First-principles data

YRuGa2 in P21/m by r²SCAN -> reflectivity (450 nm) 47 %, reflectivity (550 nm) 51 %, reflectivity (633 nm) 53 %, reflectivity (650 nm) 53 %